DFT results

| Crystal | Space group | System | Theory | Remark | Result |
|---|---|---|---|---|---|
| Hf3MnFe2 | P4/mmm | - | DFT-r2SCAN | - | Curie Weiss temperature 869 K; magnon bandwidth 608 meV; fastest magnon speed 33 km/s |
| Zr3Au2Ga4 | C2/m | - | DFT-r2SCAN | - | field gradient Vzz (Au) 13.6 ×10²¹ V/m²; field gradient's asymmetry (Au) 0.04; quadrupole coupling size (Au) 179 MHz; highest NQR line (Au) 89.6 MHz |
| Bi2W2O9 | Pbcn | p-type conduction | r2SCAN+SOC | - | Seebeck coefficient at 900 K (doping 1e+18 per cm³) 828 μV/K; Seebeck coefficient at 900 K (doping 1e+19 per cm³) 630 μV/K; Seebeck coefficient at 900 K (doping 1e+20 per cm³) 432 μV/K; Seebeck coefficient at 900 K (doping 1e+21 per cm³) 237 μV/K |
| CdS2O7 | P2_1/c | T/K = 300 | DFT-r2SCAN | - | frequency below which heat is carried in 100 nm grains (50%) 38 cm-1; frequency below which heat is carried in 100 nm grains (90%) 150 cm-1 |
| scheelite LaNbO4 | - | lanthanum-on-niobium antisite, growth conditions most conducive to defect formation | r2SCAN with HSE06 band edges | further charges may be stable | formation energy with Fermi level at valence band top (charge -1) 4.64 eV; formation energy with Fermi level at valence band top (charge -2) 5.99 eV |
| Sr2HfIrO6 | Fm-3m | - | DFT-r2SCAN | - | Curie temperature 213 K; mean field temperature 316 K; Curie Weiss temperature 316 K; magnon bandwidth 236 meV |
| Zr2Ir2Au | P4/mbm | - | DFT-r2SCAN | - | quadrupole coupling size (Ir) 264 MHz; highest NQR line (Ir) 133 MHz; field gradient Vzz (Au) 28.1 ×10²¹ V/m²; field gradient's asymmetry (Au) 0.00; quadrupole coupling size (Au) 371 MHz; highest NQR line (Au) 186 MHz |
| RbAuC2 | P4/mmm | - | DFT-r2SCAN | - | quadrupole coupling size (Au) 1339 MHz; highest NQR line (Au) 670 MHz; field gradient Vzz (C) -4.44 ×10²¹ V/m² |
| CaLaY | I4mm | - | DFT-r2SCAN | - | mean Bader charge (Ca) 0.91 e; mean Bader charge (La) -0.38 e; mean Bader charge (Y) -0.40 e |
| FeVSe2 | P-4m2 | - | r2SCAN+SOC | - | orbital moments (spins along c, Fe) 0.060 μB; orbital moments (spins along c, Se) 0.002 μB; orbital moments (spins along a, Fe) 0.065 μB; orbital moments (spins along a, Se) 0.002 μB |
| Zn4O(AsO4)2 | P2_1/c | chlorine dopant on an oxygen site, Wyck. 4e, frac. coords [0.49, 0.17, 0.01] | r2SCAN with HSE06 band edges | - | transition level below conduction band (+1/-1) 0.22 eV |
| Sr2AuAs2 | C2/m | Mössbauer hyperfine parameters of 197Au | r2SCAN+rVV10 | - | quadrupole splitting (Au) 4.77 mm/s; field gradient Vzz (Au) 44.5 ×10²¹ V/m²; field gradient's asymmetry (Au) 0.25 |
| CrAs2F | P-1 | - | DFT-r2SCAN | - | nearest neighbours (Cr–F) 1.91 Å; nearest neighbours (As–As) 2.39 Å |
| Sr2BN2F | Pnma | nitrogen-on-fluorine antisite | r2SCAN with HSE06 band edges | further charges may be stable | transition level above valence band (+3/+1) 0.07 eV |
| Ni2Pt6Ga | C2/m | - | r2SCAN+SOC | - | orbital moments (spins along [0.17 0 1], Ni) 0.025 μB; orbital moments (spins along [1 0 0.09], Ni) 0.021 μB |
| HfTa3Mn8 | P3m1 | - | r2SCAN+SOC | - | orbital moments (spins along [1 0.50 −0.09], Hf) -0.015 μB; orbital moments (spins along [0.30 0.15 1], Hf) -0.033 μB |
| ScAuAl2 | P4/mmm | - | DFT-r2SCAN | - | quadrupole coupling size (Au) 62.8 MHz; highest NQR line (Au) 31.4 MHz |
| LaIr4Zn8 | I4/mmm | Mössbauer hyperfine parameters of 193Ir | DFT-r2SCAN | - | quadrupole splitting (Ir) -4.57 mm/s; field gradient Vzz (Ir) -29.3 ×10²¹ V/m²; field gradient's asymmetry (Ir) 0.26 |
| In2IrO6 | P4_2/mnm | - | DFT-r2SCAN | - | quadrupole coupling size (Ir) 766 MHz; highest NQR line (Ir) 402 MHz |
| CaYMo2O8 | I-4 | T/K = 300 | r2SCAN+U | - | cubic forces at classical thermal displacements percent of harmonic 15; four phonon percent of heat carrying phonons scattering 7; tunnelling percent of conductivity 15 |
| Mg2HfO4 | C2/m | Mn on Hf's site | r2SCAN with HSE06 band edges | further charges may be stable | zero phonon line (hole capture at charge -1) 2.76 eV; relaxation energy (hole capture at charge -1) 1.25 eV; mean phonon energy (hole capture at charge -1) 56 meV; lower bound on the Huang Rhys factor (hole capture at charge -1) 22.3; classical barrier to nonradiative capture (hole capture at charge -1) 0.46 eV; emission peak if radiative (hole capture at charge -1) 1.51 eV |
| ZrNI/Bi2Te2Se van der Waals heterostructure | - | - | r2SCAN+rVV10 with HSE06 band edges | - | electron barrier from the lower sheet into the upper 0.849 eV |
| FeAl5 | I4/mcm | - | r2SCAN+SOC | - | orbital moments (spins along c, Fe) 0.035 μB; orbital moments (spins along a, Fe) 0.042 μB |
| BSeF | P3m1 | T/K = 300 | r2SCAN+rVV10 | - | lattice thermal conductivity (c) 1.7 W/(m K) |
| NbIr2Pt | P4/mmm | Mössbauer hyperfine parameters of 193Ir | DFT-r2SCAN | - | quadrupole splitting (Ir) 0.85 mm/s; field gradient Vzz (Ir) 5.19 ×10²¹ V/m²; field gradient's asymmetry (Ir) 0.64 |
| CuCd2GaSe4 | I-42m | p-type conduction | HSE06+SOC | - | Seebeck coefficient at 600 K (doping 1e+18 per cm³) 636 μV/K; Seebeck coefficient at 600 K (doping 1e+19 per cm³) 438 μV/K; Seebeck coefficient at 600 K (doping 1e+20 per cm³) 249 μV/K; Seebeck coefficient at 600 K (doping 1e+21 per cm³) 108 μV/K |
| Tl2AgU2S6 | C2/m | - | r2SCAN+rVV10 | - | states at the Fermi level per eV per atom of its element (Tl 6s) 0.002; states at the Fermi level per eV per atom of its element (Tl 6p) 0.007; states at the Fermi level per eV per atom of its element (Ag 4d) 0.006; states at the Fermi level per eV per atom of its element (U 6d) 0.048; states at the Fermi level per eV per atom of its element (U 5f) 0.55; states at the Fermi level per eV per atom of its element (S 3p) 0.016 |
| K2NaFeO3 | Cmme | - | r2SCAN+SOC | - | orbital moments (spins along c, Fe) 0.016 μB; orbital moments (spins along a, Fe) 0.016 μB |
| BaV2TeO8 | P2_1/c | fluorine dopant on an oxygen site, 4e (0.37, 0.54, 0.95), under optimal growth conditions for forming this defect | r2SCAN with HSE06 band edges | further charges may be stable | formation energy with Fermi level in mid gap 0.53 eV |
| PbOs2O2Cl6 | Immm | - | r2SCAN+rVV10 shifted to the HSE06 gap | - | refractive index at 589 nm 3.89 |
| skutterudite LaPt4Ge12 | - | - | DFT-r2SCAN | - | field gradient Vzz (Pt) 6.34 ×10²¹ V/m²; field gradient's asymmetry (Pt) 0.00 |
| quadruple perovskite LaCu3Mn4O12 | - | - | DFT-r2SCAN | - | Curie temperature 297 K; mean field temperature 336 K; Curie Weiss temperature 336 K; magnon bandwidth 86 meV; spin wave stiffness 333 meV Å²; exchange stiffness 6.8 pJ/m |